{"compound": "a-SiO2 surface at a coverage of 4.1 OH/nm²", "system": "band of the umbrella of CH3 bonded to O (one mode per cell) at the reacting site after the step O-H* + SiMe3(OMe) → O-SiMe2(OMe)* + CH4, cell area 1.5 nm²", "method": "r²SCAN+rVV10", "remark": "not checked against measurements; one small patch, and a learned potential made the glass; the product may have lower forms", "out-of-plane IR intensity per cell [km/mol]": 0.0}
{"compound": "Si(001)-2×1 with adsorbed H on all spectator sites", "system": "band of the antisymmetric Ge-H stretch of GeH3 bonded to Sn (2 modes per cell) at the reacting site after the step Ge2H6(g) → GeH3* + GeH3* (at the two atoms of one dimer (bare Si and bare Sn)), cell area 2.4 nm²", "method": "rev-vdW-DF2", "remark": "not checked against measurements; the product may have lower forms", "out-of-plane IR intensity per cell [km/mol]": 12}
{"compound": "β-Si3N4(0001) with 6.0 NH2/nm² and 6.0 NH/nm²", "system": "band of the Si-N stretch of NH2 bonded to Si (one mode per cell) at the reacting site after the step N-H* + SiMe3Cl → N-SiMe2Cl* + CH4, cell area 1.5 nm²", "method": "HSE06-D3(BJ)", "remark": "not checked against measurements; the product may have lower forms", "out-of-plane IR intensity per cell [km/mol]": 18}
{"compound": "pristine Ru(0001)", "system": "band of the bend of CH bonded to two C and Ru (mixed with the C-C stretch of CH bonded to two C and Ru; the 3rd highest in wavenumber of 6 such; 3 modes per cell) at the reacting site after the step RuCp2 → C10H9Ru* + H* (RuCp2 dissociates at a C-H bond of a ring), cell area 1.0 nm²", "method": "r²SCAN+rVV10", "remark": "not checked against measurements; the product may have lower forms", "out-of-plane IR intensity per cell [km/mol]": 0.5}